Computed values

[DD-RSH-CAM] diamond-cubic Ge (Fd-3m), Cu on Ge's site (remark: an unsure finite-size correction; spin-orbit coupling matters here, and is left out; less sure for a partly filled d or f shell; a charge may not be stable; a less sure level; this method missed its lab check): (-1/-2) double acceptor level above the valence band = 0.50 eV, (-1/-2) double acceptor level below the conduction band = 0.21 eV; vs experiment: Ge (Fd-3m): defect level above the valence band 330 meV (single crystal, for Cu, acceptor, -/-- transition), defect level below the conduction band 0.26 eV (for Cu, acceptor, substitutional, 2-/3-, Hall vs temperature)
[LAK on r2SCAN geometries] amorphous In-Zn oxide (In:Zn = 1:3), Zn atom (neighbours O at 1.95, 2.00 and 2.05 Å; H at 1.69 Å; nearest metal Zn at 2.93 Å; 1.69 Å from the defect) at interstitial H (charge -1; as H on metal; nearest metals Zn at 1.7 Å, In at 1.9 Å, Zn at 2.6 Å, Zn at 2.8 Å and Zn at 3.2 Å) (remark: such values missed their lab check; a learned potential made the glass; usually not the lowest form at this charge): nuclear quadrupole coupling constant C_Q of ⁶⁷Zn = 16.4 MHz, ηQ = 0.87
[HSE06] cubic Y₂O₃ (Ia-3, cubic), W incorporated on the Y sublattice, substitutional site 8a, coordination number 6 with O ligands, mean bond length at the site 2.28 Å: highest stable defect charge state = 3 e
[RPBE//rev-vdW-DF2] SiI₂ adsorbed on CsCl-type RuSi(110) with Ru/Si termination (remark: the same calculation in rev-vdW-DF2 missed its lab check on binding energies; some starts fell apart, so it may be short-lived): ΔG of adsorption at 200 °C and a pressure of 10 Pa, harmonic adsorbate model = -0.11 eV, ΔG of adsorption at 300 °C and a pressure of 10 Pa, harmonic adsorbate model = 0.15 eV, ΔG of adsorption at 400 °C and a pressure of 10 Pa, harmonic adsorbate model = 0.41 eV
[HSE06+rVV10 on r2SCAN+rVV10 geometries] Rh adatom on free-standing h-BN monolayer with one 90°-rotated bond (Stone-Wales defect), adsorbed state reached from the upper face, periodic substrate layer of 72 atoms (remark: the atom heals the defect): absolute HOMO level on the vacuum scale, atom side = -5.23 eV, LUMO level, with the atom-side vacuum level as zero = -2.48 eV
[r2SCAN+rVV10] strontium-doped HfO₂ in the polar Pca2_1 phase, Sr on 3.12% of cation sites with compensating V_O on 1.56% of O sites, biaxially strained (0%) (111) film, single Hf₃₁SrO₆₃ SQS, coherent polarization reversal, O-crossing path through Pbcm (cation planes traversed): VTS per cation = 32.78 Å^3, computed band gap (at the transition state) = 3.9 eV
[r2SCAN] amorphous 2:1:2 indium-gallium-zinc oxide, O atom (bonded to 3 In and 1 Zn; 2.68 Å from the defect) at an O vacancy holding one H (charge -1; as H on metal; the missing O was bonded to 2 In and 2 Zn; nearest metals Zn at 2.0 Å, In at 2.1 Å, In at 2.3 Å, Zn at 2.4 Å and Ga at 2.7 Å) (remark: not checked against measurements; a learned potential made the glass; it may ionize in a larger cell; metals trap two of the electrons, and in HSE06 such forms are almost never as stable as charge +1; without the cell's charged background, about 0.2 eV higher per unit of positive charge; with the core hole its sign may differ): initial-state oxygen 1s core-electron binding energy minus its mean value in the film without defects = 0.42 eV, change in the atom's initial-state O 1s binding energy on introducing the defect = 0.22 eV
[PBE0-D3(BJ)/SMD//B3LYP-D4] HCl-induced splitting of SiH₂(GeH₃)-GeH₃ (SiGe model cluster) at its Si–Ge bond under aqueous conditions, explicit solvation by 3 extra waters, 1 molar etchant in preassociated form, direct channel, not via an adduct (remark: this method missed its lab check): G_rel of the reactant complex (RC) at 25 °C, with the infinitely separated reactants set to zero = 30.4 kJ mol⁻¹, Gibbs free energy of the intermediate (bond cleaved, new group on the central atom) relative to the separated reactants at 25 °C = 114.5 kJ mol⁻¹, ΔG of the product complex vs. separated reactants (25 °C) = 3.3 kJ mol⁻¹
[transition-state theory on RPBE//r2SCAN+rVV10] bare W(110) facet, reaction Ru(dmbd)(CO)3 → Ru(dmbd)(CO)2* + CO* (dissociative adsorption; dmbd = 2,3-dimethylbutadiene), 1.13 nm² surface cell (remark: r2SCAN+rVV10 missed its lab check on barriers): log₁₀ of the first-order rate constant for reaction from the adsorbed state, in s⁻¹, at 100 °C = 6.1, log₁₀ of the first-order rate constant for reaction from the adsorbed state, in s⁻¹, at 200 °C = 7.6, log₁₀ of the first-order rate constant for reaction from the adsorbed state, in s⁻¹, at 300 °C = 8.5, log₁₀ of the first-order rate constant for reaction from the adsorbed state, in s⁻¹, at 400 °C = 9.2
[harmonic transition-state theory on RPBE//rev-vdW-DF2] RhCl(PF₃)₂* → Rh(PF₃)₂* + Cl* on Rh(111) already carrying 5.1 × 10¹⁴ H adatoms/cm², surface cell area 1.57 nm² (remark: may be too fast, as any rise to the separated fragments isn't counted): base-10 logarithm of the reaction probability per incident gas molecule at 300 °C, if not blocked by the layer = 0.0
[r2SCAN] amorphous In-Ga oxide (In:Ga = 2:1), O atom (bonded to 1 In and 2 Ga at 1.84 to 2.13 Å), defect-free, quenched sample 2 (remark: such values missed their lab check; a learned potential made the glass): C_Q(¹⁷O) = 5.47 MHz, ηQ = 0.13
[HSE06] MgO (Fm-3m, cubic), interstitial O, charge +1, spin 1/2, about C2h symmetry, nucleus: Mg with 6 O at 1.94 to 2.17 Å, 1.95 Å from the atom with the most spin, mean of 4 alike (remark: the isotropic part lacks core polarization): magnesium-25 hyperfine interaction along the principal axis of weakest coupling = 0.77 MHz, ²⁵Mg principal hyperfine coupling constant of intermediate magnitude = 1.59 MHz, largest-magnitude principal value of the ²⁵Mg hyperfine tensor = 1.65 MHz
[B3LYP-D4/C-PCM with no outer waters] Hf(C₄H₄O₆)(H₂O)₆²⁺ (aq), square antiprismatic, singlet, ligand bound by 1 alcohol O and 1 carboxyl O, protonated at alcohol O and carboxyl O; ligand, in any protonation state: L-tartrate: bond length from Hf to the ligand's alcohol O = 2.010 Å, Hf–O(carboxyl) distance = 2.165 Å, min. Hf–water bond length = 2.242 Å, max. hafnium–water bond length r(Hf–Ow) = 2.298 Å
[HSE06 on r2SCAN geometries] InGaZnO₄ (amorphous), O atom (bonded to 2 In and 1 Ga; 3.87 Å from the defect) at an O vacancy holding two H (charge +2; as one H on metal and a hydroxyl; the missing O was bonded to 2 In, 1 Ga and 1 Zn; nearest metals Ga at 2.0 Å, In at 2.2 Å, Zn at 2.5 Å, In at 2.5 Å and Zn at 3.2 Å) (remark: such values missed their lab check; a learned potential made the glass): C_Q(¹⁷O) = 4.77 MHz
[transition-state theory on r2SCAN+rVV10] bare Mo(110), MoOCl4 adsorbed on a full inhibitor layer of acetic acid (bound by AcOH → C2H3O* + O* + ½ H2; 3.9 per nm²), 1.54 nm² cell (remark: not checked against measurements; with estimated vibrations): kB T² d ln k_des/dT for molecular desorption at 400 °C = 2.01 eV, log10 of the pre-exponential factor for molecular desorption in s⁻¹ at 400 °C = 17.6, log10 of the molecular desorption rate constant in s⁻¹ at 250 °C = -1.8, log10 of the molecular desorption rate constant in s⁻¹ at 400 °C = 2.5, log10 of the molecular desorption rate constant in s⁻¹ at 550 °C = 5.2
[PBEsol ΔSCF on r2SCAN+rVV10 geometries] surface-fluorinated (111)-oriented bixbyite In₂O₃ (fluorine areal density 10.1 nm⁻²) (remark: its lab check passed, but had no case like this; one of several forms of this termination; its calibration, in a metal, may not carry over): interior In 3d5/2 BE (depth ≈ 5 Å, vs. E_vac, one-point calibration to experiment) = 450.44 eV
[PBE0-D3(BJ)//ωB97X-D3(BJ)] the gas-phase reaction CoCp2 + Si(OH)4 → Co(OSi(OH)3)Cp + CpH, second reactant: a molecular model of a silanol, in a model with no Si-H; surface modeled: silica (remark: not checked against measurements; the saddle lies below the separated products): enthalpy change from separated reactants to the quartet-path TS at 298 K = 40.9 kJ mol⁻¹
[ωB97M-V//ωB97X-D3(BJ)] gas-phase dissociation Ni(vtms)(CO)2⁻ → Ni(vtms)(CO)⁻ + CO, vtms: vinyltrimethylsilane (remark: not checked against measurements; the double hybrid and the other functionals disagree): energy of dissociation at 0 K = 1.21 eV
[ωB97M-V//ωB97X-D3(BJ)] gas-phase dissociation TaMe5⁺ (rearranged) → TaMe4⁺ + CH3 (remark: not checked against measurements): energy of dissociation at 0 K = 0.42 eV
[one-shot HSE06 on r2SCAN+rVV10 orbitals and geometries] polar o-phase (Pca21) Hf₀.₅Zr₀.₅O₂ (001) film with 2 layers of metal ions and vacuum on both sides, polar axis: c, ordering: alternate Hf/Zr planes, positive face: F⁻ added, negative face: O → F, count on each face: 1 per 26 Å² cell (remark: not checked against measurements): polymorph energy of the bulk from which the slab was cut, measured from the monoclinic (P21/c) bulk = 66.7 meV per cation
[ωB97M-V//ωB97X-D3(BJ)] YCl⁻ formation by gas-phase elimination of atomic Cl from YCl₂⁻ (remark: not checked against measurements): energy of dissociation at 0 K = 5.94 eV
[ωB97X-D3(BJ)] reaction intermediate of IrCl(CO)₃ + AlH(CH₃)₂ → IrH(CO)₃ + Al(CH₃)₂Cl (ligand exchange, gas phase), singlet state, off-pathway, with both old and new bonds present: r_Al–Cl (bond formed during the reaction) = 2.21 Å, Al-Cl Mayer bond order (bond formed by the reaction) = 0.88
[CCSD(T)//PBE0-D3(BJ)] gas-phase reaction TiCl2(NH2)2 → TiCl(NH2)2 + Cl: bond-breaking enthalpy at 298 K = 414.5 kJ mol⁻¹
[transition-state theory on HSE06-D3(BJ)//r2SCAN+rVV10] hydroxylated monoclinic ZrO2(-111), with 4.5 bridging OH per nm², reaction O-[C3H9Si]* + Ru(EtCp)2 → O-Ru(EtCp)* + [C3H9Si]EtCp (Ru(EtCp)2 = bis(ethylcyclopentadienyl)ruthenium) at a full inhibitor layer of (dimethylamino)trimethylsilane (bound by SiMe3(NMe2) + H* → SiC3H9* + C2H7N; 3.0 per nm²), less one molecule per cell,, 1.33 nm² cell, gas at 10 Pa (remark: not checked against measurements; from a constrained structure, not a true saddle; the final products' energy is unknown; with estimated vibrations): lg(r_net / s⁻¹) per site, competing pathways excluded, T = 150 °C = -53.6, lg(r_net / s⁻¹) per site, competing pathways excluded, T = 250 °C = -43.7, lg(r_net / s⁻¹) per site, competing pathways excluded, T = 350 °C = -37.0
[r2SCAN+rVV10 on rescaled rev-vdW-DF2 geometries] (110) face of niobium with one gallium atom incorporated substitutionally in its first atomic layer (remark: the same calculation in rev-vdW-DF2 missed its lab check on pure metals): energy change on replacing one niobium atom with gallium drawn from gaseous GaH₃ less 3/2 H₂, the removed atom going to solid niobium = -2.83 eV, seg. energy (ref. like site at depth 4.6 Å, negative favors this site) = -0.38 eV
[RPBE//rev-vdW-DF2] the reaction Mo((CH3)3CNH)(NH)* → Mo(NH)* + (CH3)3CNH* on Mo/N-terminated β-Mo2N(001) (remark: this method puts whole depositions too far uphill; the program warned about an electronic state): ΔE_rxn (species adsorbed separately) = 1.20 eV
[r2SCAN+rVV10] densified amorphous SiO2, one Ne atom, at one cell's lowest site, centred 3.02 Å from the nearest atom of the undisturbed glass, closest contacts Ne to O 3.03 Å and Ne to O 3.03 Å, at rest (remark: the glass is a bond-switching model): atoms-in-molecules (AIM) charge on neon = -0.02 e, largest single-atom displacement of the glass network = 0.01 Å, glass strain energy = 0.00 eV
[r2SCAN + Boltzmann transport with a constant mean free path] CsCl-type ZrOs, r2SCAN lattice parameters and atomic positions (remark: this method missed its lab check): apparent carrier conc. n_Hall at 295 K (from magnitude of avg. RH) = 1.84 ×10²² cm⁻³, Hall mobility per nm of mean free path at 295 K = 1.72 cm² V⁻¹ s⁻¹
[r2SCAN+rVV10//rev-vdW-DF2] CNH₂* → CNH* + H* on the N-terminated ε-TaN(10-11) surface (remark: the same calculation in rev-vdW-DF2 missed its lab check): activation energy from the adsorbed reactant = 1.12 eV
[LAK] Pt₂ZrIn (Fm-3m, cubic), r2SCAN lattice parameters and atomic positions (remark: the lattice has imaginary phonons at 295 K in one or more functionals): ⟨vF⟩ = 7.10 ×10⁵ m/s
[HISS] diamond cubic Si (Fd-3m), B on Si's site next to Zn on Si's site, net spin 0 μB at charge -1 and 1 μB at charge -2 (remark: the pair isn't bound at some charges; such values missed their lab check): 0 K emission peak width (FWHM) for capture of a VBM hole by the -2 charge state = 0.16 eV
[optB88-vdW//rev-vdW-DF2] N(CH₃)₃ adsorbate on RuAl(100), Al-terminated (remark: the same calculation in rev-vdW-DF2 missed its lab check on binding energies): ΔG of adsorption at 200 °C and a pressure of 10 Pa, harmonic adsorbate model = 0.24 eV, ΔG of adsorption at 300 °C and a pressure of 10 Pa, harmonic adsorbate model = 0.49 eV, ΔG of adsorption at 400 °C and a pressure of 10 Pa, harmonic adsorbate model = 0.74 eV